Simulation summary

When a free-standing (011) film of 8 cation layers cut from polar orthorhombic (Pca21) HfO2 (polar axis c, with 3 × (O added as a peroxide) on each face per 37 Å² cell) is calculated with r²SCAN+rVV10 (remark: not checked against measurements), the layer-resolved ECoN, cation layer 7 from the positive (P+) polar surface is 6.7 and the layer-resolved ECoN, cation layer 8 from the positive (P+) polar surface is 7.2.